Calculated properties

We ran DFT (PBEsol) on niobium phosphide (NbP) in #194 and found that its volume per atom is 16 Å³/atom. We ran DFT (PBE) on hafnium antimonide (Hf₂Sb) in #129 and found that its mean density of states in a window of roughly ±0.4 eV centred on E_F is 0.685 states/eV per atom.